Calculated properties

[r²SCAN] Y₅Zr₄ in I4/mmm: nearest neighbours (Zr–Zr) = 3.07 Å, nearest neighbours (Y–Y) = 3.31 Å
[r²SCAN] Ba₂LaAu₆ in P6/mmm: nearest neighbours (Au–Au) = 2.76 Å, nearest neighbours (La–Au) = 3.40 Å, nearest neighbours (Ba–Au) = 3.43 Å